DFT-PBE predicts that ordered GeS0.5Se1.5 (space group C2) (uniaxial strain ε = +0.8% along [001]) has a lowest optical phonon frequency at Γ (imaginary shown as negative) of 48.39 cm^-1, a one-third of the trace of the high-frequency dielectric tensor of 6.706 and a n_avg (long-wavelength limit, mean over directions) of 2.590.
DFT-PBE gives TiAu2 (space group I4/mmm) (biaxially strained by +1.6% in the (001) plane) an average DOS within approximately ±0.2 eV of the Fermi level of 0.576 states/eV per atom, an average Fermi velocity of 2.086 10⁵ m/s, a spin polarisation in the vicinity of the Fermi level of 40.99 %, a largest atomic spin magnetic moment of 0.244 Bohr magnetons, a strain energy of 6.316 meV per atom and an avg. in-plane stress (+ = tension) of 3.551 GPa.
HSE06@PBE gives Sn3Ge3Si6N16 (space group P1) (-1.5% biaxial strain in the (010) plane) a theoretical direct gap E_g,dir of 4.194 eV.
PBE+D3(BJ) gives BiSbSeTe2 (space group Cm) a crystallographic density D_x of 7.232 g/cc and a mean nearest-neighbour distance of 3.012 Å.
DFT-PBE predicts that Hf3NbN4 (space group Pm-3m) (on the lattice of Ti3NbN4) has a VRH Poisson's ratio of 0.310, a longitudinal wave velocity of the polycrystalline aggregate of 7.392 km s⁻¹, a S-wave velocity of the polycrystalline material of 3.881 km s⁻¹ and a Debye temperature derived from elastic moduli of 601.2 K.
Experiment gives MoS2 (P63/mmc) an electron mass of 0.85 m_e (approximate, electron-doped surface layer, density of order 1e13 cm-2, ARPES). GLLB-SC predicts that MoS2 (space group R3m) (in the MoSe2 lattice) has an average electron effective mass of 0.55 m0.
PET-OMat-S (machine-learned potential) gives Mn3RhN (space group Pm-3m) (under 12 GPa pressure) (remark: without LO-TO splitting) a highest phonon wavenumber at q = 0 (without LO–TO splitting) of 649 cm^-1.
DFT-PBE gives Mg2LaMn9 (space group P63/mmc) a net magnetization of 0.5 Bohr magnetons per atom.